Simulation summary

Q: What does AMSET (on r2SCAN's bands) give for Ca2HfO4 (Pbca) (wavelength: 165, thickness: 2000, diameter: 50, bias: 3, gap: HSE06, bands: semilocal)?
A: The electron drift mobility in the photodiode is 25.0 cm²/(V s) and the hole drift mobility in the photodiode is 2.5 cm²/(V s).

Q: What does AMSET (on r2SCAN's bands) give for Bi2Si3O9 (P63/m)?
A: The electron drift mobility in the photodiode is 7.1 cm²/(V s) and the hole drift mobility in the photodiode is 5.4 cm²/(V s).

Q: What does AMSET (on r2SCAN's bands) give for BiCaO6SrY (P-1)?
A: The electron drift mobility in the photodiode is 22.7 cm²/(V s) and the hole drift mobility in the photodiode is 1.7 cm²/(V s).

Task: estimate the AMSET (on r2SCAN's bands) result for orthorhombic MgSiN2 (Pna21).
Answer: electron drift mobility in the photodiode 343.2 cm²/(V s) and hole drift mobility in the photodiode 32.0 cm²/(V s)

Task: estimate the AMSET (on r2SCAN's bands) result for AgBiOTe (P4/nmm).
Answer: electron drift mobility in the photodiode 249.8 cm²/(V s) and hole drift mobility in the photodiode 58.5 cm²/(V s)

Task: estimate the AMSET (on r2SCAN's bands) result for N9OSi5Y3 (Pbcm).
Answer: electron drift mobility in the photodiode 21.7 cm²/(V s) and hole drift mobility in the photodiode 21.7 cm²/(V s)

Task: estimate the a device simulation on DFT inputs result for CaSb2Te4 (R-3m) (wavelength: 850, thickness: 1500, diameter: 30, bias: 3, gap: HSE06, bands: hse06, electron mobility: 120, hole mobility: 36) (remark: with an input set by hand).
Answer: electron drift mobility in the photodiode 120.0 cm²/(V s) and hole drift mobility in the photodiode 36.0 cm²/(V s)

Task: estimate the AMSET (on r2SCAN's bands) result for TlPbCuAs2S5 (P-1).
Answer: electron drift mobility in the photodiode 16.1 cm²/(V s) and hole drift mobility in the photodiode 0.9 cm²/(V s)